DFT results

1. NbRu5Si4 (space group P4/mmm), (110) surface, 8.2 Å film: DFT (r2SCAN) work function 4.79 eV
2. BiBrMnSe₂(010) (space group Pnma), 8.0 Å thick layer: hybrid DFT (HSE06) (remark: not the ground state) ionization potential 5.95 eV
3. HfZrTa2Ge2 (space group I4mm), Nb substituting for Ta, 1 in 10: DFT (r2SCAN) substitution energy -0.18 eV
4. ordered Cd₀.₂₅Hg₀.₇₅Se₀.₇₅Te₀.₂₅ (space group R3m), neutral vacant Cd site, 32 atoms per supercell: hybrid DFT (HSE06) calculated widest gap near the Fermi level 0.380 eV, calculated gap between filled and empty levels 0.000 eV
5. SrPO3F (space group P21/c), (001) surface, 6.9 Å film: r2SCAN+D3(BJ)-ATM ionization potential 7.21 eV
6. arsenic(III) oxide (space group P2₁), isolated sheet, 2-layer: r2SCAN+D3(BJ) (remark: doubtful) ionization potential 6.21 eV
7. Al₃MoN₆Nb₂ (space group P3m1), neutral vacant Al site (site 3 of 3), 48 atoms per supercell: DFT (r2SCAN) mean outward shift of the defect site's first shell of neighbours 0.150 Å, largest shift of a host atom 0.349 Å
8. S₆Se₂Sn₃V (space group Cm), neutral Se on the Sn site (next to 4 S and 2 Se), 24-atom simulation cell, with respect to the elemental phases: DFT-PBEsol formation energy 1.45 eV
9. Se₄Ti₅ (space group I4/m), C at the Se position, site fraction 1/12: HISS density of states within about 0.4 eV of the Fermi level 0.434 states/eV per atom
10. Hg2Zn3Se4Te (space group Cm): PBE0 calculated widest gap near the Fermi level 1.343 eV, calculated gap between filled and empty levels 1.343 eV
11. 4H hexagonal silver(11-20), 7.2 Å thick layer: DFT-PBEsol (remark: doubtful) density of states within about 0.2 eV of the Fermi level 0.209 states/eV per atom
12. S₆SnTiZr (space group R3): rVV10 formation energy -1.15 eV per atom
13. Ag₂HgS₄Si (space group Pmn2₁): DFT-PBEsol formation energy -0.37 eV per atom
14. MgMn2O8, W substituting for Mn in a sheet, 1 in 6: DFT-PBEsol net spin moment of the cell 1 μB
15. HfNb₂S₈Ta (space group C2/m), isolated sheet, 2-layer: r2SCAN+D3(BJ) density of states within about 0.2 eV of the Fermi level 0.358 states/eV per atom
16. Al₅As₃GaSb₃ (space group Pm), neutral vacant As site (site 2 of 3), 24 atoms per supercell: DFT (LDA) (remark: doubtful: the moment doesn't fit the electron count, so bands are partly filled on this k-mesh) net spin moment of the cell 0.650 μB, largest spin moment on one atom 0.182 μB
17. ZrNbN (space group P4/nmm), (101) surface, 9.1 Å film: DFT (r2SCAN) density of states within about 0.2 eV of the Fermi level 0.772 states/eV per atom
18. Cs2AsBr5 (space group I4mm), neutral Br vacancy (site 2 of 2), 32-atom cell: DFT (r2SCAN) (remark: doubtful) largest spin moment on one atom 0.532 μB
19. AgAu₄Sn(010) (space group C2/m), 13.2 Å thick layer: DFT (r2SCAN) (remark: doubtful) density of states within about 0.2 eV of the Fermi level 0.231 states/eV per atom
20. CrGaSe₃ (space group P2₁/m): DFT (r2SCAN) hole mass (harmonic mean over directions) 0.613 m_e, largest spin moment on one atom 3.047 μB
21. IrMg₅Pt₄ (space group P4/mmm), neutral Mg on the Pt site (next to 8 Mg and 6 Pt), 40 atoms per supercell: HSE03 density of states within about 0.4 eV of the Fermi level 0.282 states/eV per atom
22. ordered W₀.₅Mo₀.₅SeTe (space group C2/m), isolated sheet, 1 layer thick: DFT (LDA) (remark: doubtful) ionization potential 5.65 eV
23. In₂LaYZn₂ (space group P-3m1): hybrid DFT (HSE06) density of states within about 0.2 eV of the Fermi level 0.437 states/eV per atom
24. double perovskite NbO₆ScSr₂(010) (space group P2₁/c), 11.4 Å thick layer: hybrid DFT (HSE06) electron affinity 2.27 eV